Simulation summary

Zr3AlS (Cmcm), Hf substituting for Zr (15-fold site), 1 in 18; HSE12s+SOC; density of states N(E) averaged over approximately EF ± 0.4 eV: 0.541 states/eV per atom
monoclinic Mg2GeSi2O8 (C2/m, monoclinic); rigid-ion Morse (force field); volume: 10 Å3/atom
double perovskite YSr2SbO6 (010), 5.9 Å thick; DFT-HSE06; electron affinity χ: 2.0 eV
orthorhombic RuWO4 (010) (Cmmm, orthorhombic), 10.3 Å thick; DFT-PBEsol; work function Φ: 5.3 eV
hexagonal ZnFrAs (11-20) (P-6m2, hexagonal), 8.5 Å thick; DFT-HSE06; average nearest-neighbor distance: 2.766 Å; slab thickness between the outermost nuclei: 7.817 Å; shortest nearest-neighbor distance: 2.310 Å
monoclinic Hf4LuYC3N3 (P2/m, monoclinic); DFT-r2SCAN; calculated density: 11.44 g cm⁻³; average nearest-neighbor distance: 2.296 Å; a-axis lattice constant: 5.697 Å; b lattice parameter: 3.299 Å; lattice parameter c: 8.155 Å; β angle of the conventional unit cell: 90.23 °
rhombohedral CdKN3O6 (R3, rhombohedral), neutral native oxygen interstitial (O_i), 33 atoms per supercell, pure elements as reference; DFT-PBEsol; E_form: -0.5 eV
BaNiO3 (P63mc), Be substituting for Ni, 1 in 6; DFT-r2SCAN; M_tot per cell: 2.001 μ_B; max. atomic spin moment ms: 0.477 μ_B
monoclinic GaIn5As3Sb3 (Cm, monoclinic), neutral vacancy on the indium sublattice (V_In) (site 1 of 5), 36 atoms per supercell, pure elements as reference; BEEF-vdW (remark: doubtful: it includes the strain energy of another functional's geometry); E_form: 1.5 eV
Sr3VN3 (Cmcm), neutral N vacancy (site 1 of 2), 28-atom cell; DFT-r2SCAN (remark: doubtful: differences from other cells or methods may come from unequal k-meshes, smearings or other settings); max. atomic spin moment ms: 0.728 μ_B
hexagonal InPd (P6/mmm, hexagonal), magnesium substitutional on indium (Mg_In) (site 2 of 2), 1 of 18 replaced; DFT-PBEsol; density of states N(E) averaged over approximately EF ± 0.4 eV: 0.384 states/eV per atom
CdSnWO6 (P42nm), (100) surface, 9.7 Å film; DFT-HSE06; electron affinity χ: 4.8 eV